Computed values

Formula & Space group & System & Functional & Result \\
\hline
hexagonal BaNa₁₂Sr₄ & P6̄m2, #187 & - & DFT (r2SCAN) & mean atomic volume 45 Å^3/atom \\
potassium-exchanged natrolite (K₂Al₂Si₃O₁₀·2H₂O) & - & - & r2SCAN+rVV10 & mean atomic volume 14 Å^3/atom \\
orthorhombic MgSiN2 & Pna21 & - & hybrid DFT (HSE06) & net spin moment 0.0 Bohr magnetons per atom \\
tetragonal Co₂La₂O₃S₂ & I4/mmm, #139 & - & DFT (r2SCAN) & density 5.88 g/cm³ \\
monoclinic Mn₃O₂S & Cc, #9 & - & DFT (PBE) & net spin moment 0.0 Bohr magnetons per atom \\
Mn2RuPt & I4/mmm & - & DFT (r2SCAN) & mean atomic volume 14 Å^3/atom \\
CsAgAu2S2 & C2/m & - & hybrid DFT (HSE06) & calculated Eg (direct) 2.45 eV \\
CaSm4Ni2B6 & R-3m & compare: mixture & RPBE against the same mixture & RPBE formation energy with respect to the mixture of competing phases 64 meV per atom \\
orthorhombic LaLiO₆Ti₂ & Pmc2₁, #26 & - & DFT (r2SCAN) & mean atomic volume 11 Å^3/atom \\
hexagonal BaMg(CO₃)₂ (barium magnesium carbonate) & P6₃/m, #176 & - & DD-r2SCANH with spin-orbit coupling & minimum direct energy gap less the fundamental gap with the dielectric-dependent hybrid DD-r²SCANH 0.00 eV \\
monoclinic KLuO₄Ti & P2₁/m, #11 & - & hybrid DFT (HSE06) & formation energy per atom -3.1 eV per atom \\
tetragonal N₂Ta₂Tc & I4/mmm, #139 & compare: mixture & BEEF-vdW & E_f (BEEF-vdW) -0.865 eV per atom; formation energy uncertainty from the BEEF-vdW ensemble 0.157 eV per atom; ensemble uncertainty of the reaction energy for formation from the competing phases 23 meV per atom; ensemble probability of stability against decomposition into its competing phases 47 % \\